Computed values

Q: What does DFT (r2SCAN) give for rhodium impurity atoms dissolved in HfC (Fm-3m) (Δμ_i ≤ 0 and vacancy E_f ≥ 0 as the only bounds on the rich limits, no limits from other compounds) (remark: this method missed its lab check)?
A: The equilibrium E_a for C-vacancy-assisted diffusion from the ground-state site, Hf-rich is 3.01 eV and the Q (V_C mechanism, equilibrium, C-rich, from the most stable site) is 7.07 eV.

Task: estimate the DFT (r2SCAN) result for Y at the coincidence interface of Cu(111) with O-terminated α-quartz SiO2(0001) (substituting on the most compressed Cu site, one solute atom per 0.66 nm², matched at 4:1 surface cells, rotated by 0°, SiO2 strained by 2.8% and 2.8%) (remark: not checked against measurements; an idealized interface, with no sites tried inside the SiO2; may depend strongly on the coverage).
Answer: E_seg vs. substitutional solute in bulk Cu (E_seg < 0: segregation favored) 0.00 eV